formula  case  theory  shortest Cu-Si contact [angstrom]  shortest Cu-Co contact [angstrom]  net Bader charge of the Cu solute atom [e]  grain boundary expansion relative to the clean boundary, measured along the boundary normal [angstrom]
Cu-for-Co substitution at the Σ3 (112)[1-10] STGB of fluorite-structured CoSi2  0.96 solute atoms per nm²  r²SCAN  2.31  2.41  -0.65  0.02